Crystal, System, Theory, Intrinsic atomic orbital charge on W [e], Intrinsic atomic orbital charge on the glycolate ligand [e], Mean intrinsic atomic orbital charge per hydroxide ligand [e], Mean intrinsic atomic orbital charge per oxo ligand [e], Intrinsic atomic orbital charge on the most positive H [e]
[WO2(C2H2O3)(OH)2]2- (solvent: water), "distorted octahedral, singlet, ligand bound by 1 alcohol O and 1 carboxyl O; ligand, in any protonation state: glycolate", ωB97M-V/SMD//B3LYP-D4 with no outer waters, 2.04, -1.37, -0.52, -0.81, 0.388